TiNbCN (P4/mmm)
functional: LAK
N(E) within ~0.2 eV of E_F: 0.391 states/eV per atom
Fermi velocity averaged over the Fermi surface: 7.152 10⁵ m/s